First-principles data

| compound | symmetry | method | result |
|---|---|---|---|
| orthorhombic NiPdCa | Imma | HSE06 | D(E) averaged from about 0.2 eV below to about 0.2 eV above EF 0.336 states/eV per atom |
| tetragonal In₂Pb₃O₆ | I4/mmm | SevenNet-0 (machine-learned potential) | average volume per atom 16.7 Å³/atom |
| trigonal In₂CuAg₂Ni | P3m1 | HSE06 | D(E) averaged from about 0.2 eV below to about 0.2 eV above EF 0.253 states/eV per atom |
| orthorhombic aluminum tantalate | Cmcm | PBEsol | calculated band-gap energy 3.93 eV |